DFT results

Within HSE06, Hg2WTe2O8 (P-1) is found to have a magnetic moment per atom of 0.00 μB per atom.

ZrCuTe2 (Pm) was studied in r²SCAN+rVV10, where its atomic volume equals 25.1 Å³ per atom.

Mg4BaSi2 (P4_2/mnm) was studied in r²SCAN+rVV10, where its total solar absorptance of a smooth, flat surface equals 46 %, its localised surface plasmon Q factor (−ε1/ε2) for 1550 nm light equals 0.15, its power reflection coefficient at 1550 nm equals 58 %, its daylight transmittance at a film thickness of 10 nm equals 21 %, its polarization contrast in reflectance at 1550 nm equals 17 points and its intermediate principal plasma energy normalized to the largest equals 1.

In2SeS (C2) was studied in r²SCAN+rVV10, where its E_form equals -0.65 eV/atom.